Calculated properties

With GLLB-SC, we obtain for Al₃N₄Sc (C2/m, #12) (on the lattice of GaAl3N4) a calculated lowest direct band-gap energy E_dir of 4.522 eV.
Calculations on AlB2-type hafnium diboride (-1.6% uniaxial strain along [0001]) with MACE-MPA-0 (machine-learned potential) (remark: without LO-TO splitting) yield a highest-frequency Γ mode without LO–TO splitting of 714 cm^-1.
With PBE+rVV10L, we obtain for InN₄Ti₃ (Pm-3m, #221) a ΔHf of -1.07 eV atom⁻¹.
Calculations on Cd₃Hg₃SSe₅ (P3m1, #156) with HSEsol yield a calculated bandgap of 0.34 eV.
With PBE+D3(BJ), we obtain for InBNAs (P-6m2) a ΔHf of 0.50 eV atom⁻¹.
Calculations on Sr₂AlTaO₆ (strontium aluminum tantalate) (P4/mmm, #123) with GGA-PBEsol (remark: doubtful) yield a calculated bandgap of 1.12 eV.
Calculations on Al₃O₆Y (R3, #146) (on the lattice of YGa3O6) with GGA-PBE yield a nearest-neighbor distance averaged over all atoms of 1.961 Å and an average of the 6 shortest interatomic distances from the Al site of 2.029 Å.
Calculations on C₂N₂Nb₃V (P3m1, #156) with GGA-PBE yield a density of states within about 0.2 eV of the Fermi energy of 0.582 states/eV per atom.
With GGA-PBEsol, we obtain for Co₂Ni₂RuSi₁₀ (R-3m, #166) (-2% biaxial strain in the (0001) plane) a volume of 12.7 Å³ per atom.
With GGA-PBE, we obtain for N₅Nb₂Zr₃ (R-3m, #166) a mass density of 7.602 g/cc, a nearest-neighbor distance averaged over all atoms of 2.253 Å, a unit-cell parameter a of 3.199 Å, a lattice constant c of 39.16 Å and an average of the 6 shortest interatomic distances from the Nb site of 2.230 Å.
With MACE-MPA-0 (machine-learned potential), we obtain for MgO₂Zn (P3m1, #156) an energy relative to the C2/m phase of -32.66 meV atom⁻¹.
Experiment gives GeS (amorphous) a density of 3.31 g/cm³ (freshly precipitated powder). With rev-vdW-DF2, we obtain for rock-salt GeS (Fm-3m) a mass density of 4.389 g/cc, a nearest-neighbor distance averaged over all atoms of 2.705 Å, a unit-cell parameter a of 5.411 Å and a shortest Ge nearest-neighbor distance of 2.705 Å.
With PBE+D3(BJ), we obtain for ZnSiN₂ (zinc silicon nitride) (R3m, #160) (at 9 GPa) a lowest zone-centre optic mode frequency (negative when imaginary) of 156.6 cm^-1.
With DFT-LDA, we obtain for NiSiV (F-43m, #216) (on the lattice of TaNiSi) a net magnetic moment μ of 0.30 μB per atom.
Calculations on NbTiN2 (P-6m2) (on the lattice of HfTiN2) with GGA-PBEsol yield a nearest-neighbor distance averaged over all atoms of 2.178 Å and an average of the 6 shortest interatomic distances from the Nb site of 2.193 Å.
Calculations on O₆PbSr₂Ti (Fm-3m, #225) with LAK yield a conduction-band effective mass of 0.37 m_0.